{"compound": "La2Ni2SiAs", "space_group": "P-6m2", "method": "GGA-PBEsol", "remark": "without LO-TO splitting", "highest zone-center phonon frequency [cm⁻¹]": 318}
{"compound": "CuSnF6", "space_group": "P-1, triclinic", "method": "AM05", "remark": "doubtful; without LO-TO splitting", "highest zone-center phonon frequency [cm⁻¹]": 542}